Computed values

Formula, Space group, Case, experiment, Method, Remark, Result
InAl3P4, "P3m1, trigonal", -, -, r2SCAN, -, min. optical phonon freq. at Γ (imag. as negative) 61.09 cm⁻¹
SnGe4C, I-4m2, at 3 GPa, -, r2SCAN, -, min. optical phonon freq. at Γ (imag. as negative) 54.35 cm⁻¹
In4AlP4Sb, "R3m, rhombohedral", -, -, PBEsol, -, formation enthalpy -0.2 eV/atom
SrBeSbH, P3m1, -, -, r2SCAN, -, atomic volume 19 Å³ per atom
rutile VO2, -, "biaxial ε_∥ = +1.5%, (110) plane", unstrained VO2 (monoclinic): band gap = 0.7 eV (semiconducting phase below 68 C), HSE06, doubtful, computed electronic band gap 0.2 eV
CoCu8, "I4/mmm, tetragonal", -, -, PBEsol, -, D(E) averaged from about 0.2 eV below to about 0.2 eV above E_F 0.713 states/eV per atom; spin polarization around the Fermi energy -56.62 %; G_VRH 63.16 GPa; VRH Young's modulus 168.9 GPa; elastic stiffness constant C11 282.2 GPa; elastic stiffness constant C12 84.37 GPa
MgHg2ZnTe4, "Pmm2, orthorhombic", same cell size and shape as CdHg2ZnTe4, -, r2SCAN0, -, computed electronic band gap 2.0 eV
Sc2N, "P-3m1, trigonal", same cell size and shape as Sc2O, -, PBEsol, -, D(E) averaged from about 0.2 eV below to about 0.2 eV above E_F 0.930 states/eV per atom; mean magnitude of the group velocity on the Fermi surface 2.463 10⁵ m/s
MnFeZn4, "P4/mmm, tetragonal", -, -, PBEsol, -, min. optical phonon freq. at Γ (imag. as negative) 73.89 cm⁻¹
Mn2Pt3, I4/mmm, -, -, PET-OMat-S (machine-learned potential), not the ground state, G_VRH 66.45 GPa; VRH Young's modulus 175.1 GPa; elastic stiffness constant C11 269.3 GPa; elastic stiffness constant C12 87.69 GPa; elastic stiffness constant C13 127.7 GPa; elastic stiffness constant C33 215.1 GPa
Zr2SnPtTe8, "P3m1, trigonal", -, -, rVV10, -, min. optical phonon freq. at Γ (imag. as negative) 14.55 cm⁻¹
PdCuAl2, "P4/mmm, tetragonal", -, -, RPA@r2SCAN, -, formation enthalpy -0.6 eV/atom
Ca4Pd4ZnCd, "C2/m, monoclinic", -, -, PET-OMat-S (machine-learned potential), -, min. optical phonon freq. at Γ (imag. as negative) 58.59 cm⁻¹
ZrTiN2, "P-6m2, hexagonal", -, -, LDA, -, atomic volume 10 Å³ per atom
zinc-blende BeS, "F-43m, cubic", "+2% equibiaxial strain in (111), other strain components zero", unstrained BeS (F-43m): band gap = 5.5 eV, DD-r2SCANH, -, computed electronic band gap 4.7 eV
Al7P2As2Sb3, "R3m, rhombohedral", -, -, PBEsol, -, computed electronic band gap 0.4 eV